First-principles data

[DFT (r2SCAN)] Ca₃YAu₄ [Im3̄m], neutral Ca-site vacancy, 32-atom simulation cell: density of electronic states g(E) within roughly 0.4 eV on either side of the Fermi level = 0.629 states/eV per atom